With r2SCAN ΔSCF, we obtain for a nearest-neighbor Cu_i–S_O pair in α-quartz SiO2 (charge +1, atom: S with 2 Si at 2.12 to 2.13 Å and 1 Cu at 2.13 Å, part of the defect) (remark: such values missed their lab check, which had only other elements) a core-level S 2p binding-energy shift (relative to S on O's site at charge 0) of 1.62 eV, an initial-state part of the S 2p shift (relative to S on O's site at charge 0) of 1.80 eV and a final-state (screening) part of the S 2p shift (relative to S on O's site at charge 0) of -0.18 eV.